First-principles data

Mn8CN (Fm-3m) by PBEsol (remark: doubtful) → density of states within about 0.4 eV of the Fermi energy 0.927 states/eV per atom, spin polarization near EF 47.70 %, maximum atom-resolved spin moment 3.098 μB, excess enthalpy over a mechanical mixture of Pm-3m Mn4N and Pm-3m Mn4C 0.471 meV per atom
CaLa2Ag6 (P6/mmm) by PBEsol → density of states within about 0.4 eV of the Fermi energy 0.699 states/eV per atom
TiSi7C8 (Cm), V_C[0] center (site 1 of 8), 32-atom cell, μi = μi(pure element) by LDA (remark: doubtful: it includes the strain energy of another functional's geometry) → E_f 3.8 eV
Bi2FeAlO6 (R-3), V_Bi[0] center, supercell size: 40 atoms by MVS (remark: not the ground state; doubtful: the moment doesn't fit the electron count, so bands are partly filled on this k-mesh) → total magnetic moment per cell 17.14 μB, maximum atom-resolved spin moment 4.072 μB
TiCoPtAl (I-4m2), vanadium incorporated on the Ti sublattice, substitution level 1/8 by PET-OMat-S (machine-learned potential) → ΔE_sub 1.0 eV
Ba3Ga2Si4 (C2/m), (001) slab, 8.8 Å thick film by PET-OMat-S (machine-learned potential) → surface energy γ 0.4 J/m^2
Ge2Bi2S5 (P-3m1), sheet, 2 layers by TPSS → calculated band-gap energy 0.7 eV
GdLa2O3 (P-3m1) by SevenNet-l3i5 (machine-learned potential) → bulk elastic modulus 142 GPa